First-principles data

[HSE06 at r2SCAN's lattice] wurtzite aluminium nitride (No. 186), C incorporated on the N sublattice complexed with Ti incorporated on the Al sublattice, q = 0, C3v: C–Ti bond length at the defect = 1.893 angstrom